Within r2SCAN on HSE06 geometries, the gallium-potassium pair (Ga_Si–K_i) in low quartz (SiO2) (charge +1, spin 1/2, about C1 symmetry, nucleus: K with 8 O at 2.42 to 3.07 Å, part of the defect, 3.27 Å from the atom with the most spin) (remark: HSE06, which gave the structure, may spread the hole too far) is found to have a quadrupole coupling eQVzz/h of ³⁹K of -5.64 MHz and a net spin on the atom (in its Voronoi cell) of -0.001 electrons.